Calculations on the reaction Ge-Ge + H2 → Ge-H + H-Ge of one molecule with one Ge-Ge bond in vitreous GeSe (for one 2.55 Å bond taken as typical, between an attacked Ge with 2 Se and 2 Ge nearest neighbours and a leaving Ge with 3 Se and 1 Ge at 105°, 115° and 132° to the bond) with r²SCAN+rVV10 (remark: barely checked against measurements; a learned potential made the glass; other bonds change too; probably about 0.2 eV too low, to judge by coupled cluster on molecules; includes a lasting rearrangement of the glass; a higher saddle may lie on the way) yield a reaction barrier measured from the free molecule and the empty glass of 1.58 eV.